Simulation summary

* amorphous SiO2 with 4.1×10¹⁴ OH/cm², dichlorobis(cyclopentadienyl)hafnium adsorbed on a full inhibitor layer of acetic acid (bound by AcOH + OH* → C2H3O2* + H2O; 3.4 per nm²), 1.45 nm² periodic slab model: r2SCAN+rVV10 (remark: not checked against measurements; one patch of a glass that a learned potential made; the slab has a lower form) adsorption energy of the intact molecule, negative when bound -0.94 eV